Computed values

- KRbU2O6 (Fm-3m), +3% uniaxial strain along [111]: HSE06 (remark: doubtful: the result may have an error that comes from the set-up or the analysis) optical transition energy (median) 10.29 eV
- CaSn2S3 (P-3m1), at 1.5 GPa: PBEsol optical transition energy (median) 3.187 eV
- zinc germanium phosphide (ZnGeP2) (Pmm2): HSE06 optical transition energy (median) 5.260 eV, ΔE vs. I-42d order 32.62 meV per atom
- tin disulfide (SnS2) (P6_3/mmc): MS-PBEl optical transition energy (median) 5.019 eV
- TeSe3O8 (Pm): r²SCAN+rVV10 optical transition energy (median) 7.060 eV
- Ge2ZrSnO6 (P4/mmm): G0W0+BSE optical transition energy (median) 4.313 eV
- germanium diselenide (GeSe2) (P4_12_12), +4.5% shear strain between [100] and [001]: SCAN optical transition energy (median) 4.667 eV
- indium selenide bromide (InSeBr) (P3m1): r²SCAN+D3(BJ) optical transition energy (median) 5.902 eV
- SrGeP2O8 (C2/m): r2SCAN optical transition energy (median) 13.08 eV
- cesium lead iodide (CsPbI3) (Cmcm): PBEsol optical transition energy (median) 4.498 eV
- RhSnS (P2_1/c): PBEsol optical transition energy (median) 2.217 eV
- C5N4 (R3c): r²SCAN+D3(BJ) optical transition energy (median) 8.574 eV
- calcium stannate (CaSnO3) (R-3), +2.25% shear strain between [1-100] and [11-20]: r²SCAN+rVV10 optical transition energy (median) 9.612 eV, E(ε) − E(0) 1.322 meV per atom, stress in shear 1.427 GPa
- Sn3Cl2Br4 (P-3m1): LDA optical transition energy (median) 4.790 eV
- Fr3RbBrCl3 (Amm2), on the lattice of Fr3KBrCl3: mBEEF optical transition energy (median) 11.34 eV
- perovskite magnesium metagermanate: LAK optical transition energy (median) 11.86 eV
- LuGaCl6 (C2): TM optical transition energy (median) 8.890 eV
- K2LiScBr6 (I4/m): r²SCAN+rVV10 optical transition energy (median) 8.484 eV
- SrAsH (R3m): HSE06+BSE optical transition energy (median) 3.898 eV
- Ba3In2O6 (I4/mmm), -2.4% biaxial strain in the (001) plane: r2SCAN optical transition energy (median) 8.477 eV, E(ε) − E(0) 14.77 meV per atom, half-trace of the in-plane stress tensor (compression negative) -5.631 GPa
- SrW2O6 (C2/m): PBEsol optical transition energy (median) 5.560 eV
- Mg3SnSi2O8 (C2/m): Hartree-Fock optical transition energy (median) 17.50 eV
- TlSrF3 (Pm-3m): HSE06+BSE optical transition energy (median) 6.704 eV
- sulfur dioxide (SO2) (P4_2/mbc): Hartree-Fock optical transition energy (median) 20.24 eV
- Sr2TeSe2 (I4/mmm): PBEsol optical transition energy (median) 3.813 eV, directionally averaged hole effective mass (harmonic mean) 0.510 mₑ
- NiAs-type BaO (P63/mmc): G0W0+BSE optical transition energy (median) 7.027 eV
- CS2 (Cmce): r²SCAN+D3(BJ) optical transition energy (median) 4.366 eV
- BaHfP2O8 (P-3m1): SCAN optical transition energy (median) 11.94 eV
- Pb2CdSnSe4 (Cmmm): r2SCAN optical transition energy (median) 2.848 eV
- chalcopyrite silver aluminum selenide: PBEsol optical transition energy (median) 4.912 eV
- Fr2NiH4 (I4/mmm), at 4.5 GPa: PBEsol optical transition energy (median) 6.535 eV
- Mg2Pb5S5Se2 (Cm): TPSS optical transition energy (median) 3.442 eV